Simulation summary

Q: What does PBE0-D3(BJ)//ωB97X-D3(BJ) give for the gas-phase dissociative ionization e⁻ + SiClI → SiCl + I⁺ + 2 e⁻ (remark: not checked against measurements)?
A: The thermochemical onset at 0 K is 13.34 eV.

Q: What does PBE0-D3(BJ)//ωB97X-D3(BJ) give for the gas-phase dissociative electron attachment e⁻ + Mo(C4H6)(CO)2 → Mo(CO)2⁻ + 1,3-C4H6 (ligand: butadiene) (remark: not checked against measurements)?
A: The thermochemical onset at 0 K is 1.76 eV.